Computed values

ordered AgInSe0.5S1.5 in C2, No. 5 by r2SCAN+rVV10 (remark: without LO-TO splitting) => highest Γ-point phonon frequency 323 1/cm
TiTl2O3 in Pnma, No. 62 by r²SCAN (remark: without LO-TO splitting) => highest Γ-point phonon frequency 787 1/cm
Ba5SrTe6 in C2/m, electrons by r2SCAN + spin-orbit coupling => absolute Seebeck coefficient S(T = 900 K) at doping level N = 1e+18 cm⁻³ -628 μV K⁻¹, absolute Seebeck coefficient S(T = 900 K) at doping level N = 1e+19 cm⁻³ -430 μV K⁻¹, absolute Seebeck coefficient S(T = 900 K) at doping level N = 1e+20 cm⁻³ -237 μV K⁻¹, absolute Seebeck coefficient S(T = 900 K) at doping level N = 1e+21 cm⁻³ -82 μV K⁻¹
barium superoxide in C2/c, No. 15 by r²SCAN => heat of formation -1.2 eV/atom
RbZnH2Se2O6Br in P2/c, No. 13, p-type carriers by HSE06 + spin-orbit coupling => maximum power factor per unit relaxation time (PF/τ) at 300 K 10 ×10¹⁰ W/(m K² s), maximum power factor per unit relaxation time (PF/τ) at 600 K 12 ×10¹⁰ W/(m K² s), maximum power factor per unit relaxation time (PF/τ) at 900 K 12 ×10¹⁰ W/(m K² s)
tetragonal barium tetrafluorostannate, p-type carriers by r2SCAN + spin-orbit coupling => maximum power factor per unit relaxation time (PF/τ) at 300 K 23 ×10¹⁰ W/(m K² s), maximum power factor per unit relaxation time (PF/τ) at 600 K 36 ×10¹⁰ W/(m K² s), maximum power factor per unit relaxation time (PF/τ) at 900 K 40 ×10¹⁰ W/(m K² s)
monazite-type calcium sulfate, 300 K by r²SCAN => wavenumber below which modes carry 50% of the heat in a polycrystal with 100 nm grains 78 1/cm, wavenumber below which modes carry 90% of the heat in a polycrystal with 100 nm grains 232 1/cm
ordered MgGe0.5Si0.5N2 in Pmn21, No. 31 by r²SCAN => maximum thickness-shear electromechanical coupling coefficient k² 8.2 %, highest e31,f under substrate clamping 1.20 C/m2, largest piezoelectric energy harvesting (PEH) figure of merit 16.8 GPa
molybdenum sulfide selenide in P-6m2, No. 187, p-type carriers by r2SCAN + spin-orbit coupling (remark: The undoped crystal's own electrons and holes change the coefficient by 10 μV/K or more up to 10¹⁸ per cm³ at 600 K and up to 10¹⁹ at 900 K, and the second set's often at heavier doping and lower temperature too. Those values hang on the gap, and on giving electrons and holes the same relaxation time. r2SCAN usually makes a gap too narrow. HSE06 gives these bands a gap of 0.97 eV) => absolute Seebeck coefficient S(T = 600 K) at doping level N = 1e+18 cm⁻³ 529 μV K⁻¹, absolute Seebeck coefficient S(T = 600 K) at doping level N = 1e+19 cm⁻³ 406 μV K⁻¹, absolute Seebeck coefficient S(T = 600 K) at doping level N = 1e+20 cm⁻³ 223 μV K⁻¹, absolute Seebeck coefficient S(T = 600 K) at doping level N = 1e+21 cm⁻³ 85 μV K⁻¹
Y5Ge4 in Cmce by r²SCAN => ρa(300 K) 1100 uOhm cm, b-axis resistivity at 300 K 76 uOhm cm, electrical resistivity along the c axis at 300 K 74 uOhm cm
YCu2Si2 in I4/mmm by r²SCAN => energy of the highest-frequency phonon mode 56 meV
CaZn2Sb2 in P-3m1, holes by HSE06 + spin-orbit coupling => absolute Seebeck coefficient S(T = 900 K) at doping level N = 1e+18 cm⁻³ -81 μV K⁻¹, absolute Seebeck coefficient S(T = 900 K) at doping level N = 1e+19 cm⁻³ 88 μV K⁻¹, absolute Seebeck coefficient S(T = 900 K) at doping level N = 1e+20 cm⁻³ 140 μV K⁻¹
2-MnP4 in P-1 by r²SCAN => hole Fröhlich coupling constant 0.27, electron Fröhlich coupling constant 0.26
palladium dioxide in P63mc, No. 186, 600 K by r2SCAN+rVV10 => lattice contribution to the thermal conductivity 91 W/(m K), κ_lat without phonon-isotope scattering 99 W/(m K), lattice thermal conductivity κL for 100 nm grains 49 W/(m K), lattice component of thermal diffusivity 27 mm²/s, CV/V 3.35 MJ/(m³ K), anharmonic linewidth/frequency (heat-capacity-weighted, %) 0.51
Ba2CsBr5 in P21/c, No. 14 by r2SCAN+rVV10 => Cs phonon band center 56 1/cm, Ba phonon band center 84 1/cm, Br phonon band center 87 1/cm
anti-bixbyite magnesium nitride, p-type carriers by r2SCAN + spin-orbit coupling => absolute Seebeck coefficient S(T = 600 K) at doping level N = 1e+18 cm⁻³ 847 μV K⁻¹, absolute Seebeck coefficient S(T = 600 K) at doping level N = 1e+19 cm⁻³ 649 μV K⁻¹, absolute Seebeck coefficient S(T = 600 K) at doping level N = 1e+20 cm⁻³ 451 μV K⁻¹, absolute Seebeck coefficient S(T = 600 K) at doping level N = 1e+21 cm⁻³ 253 μV K⁻¹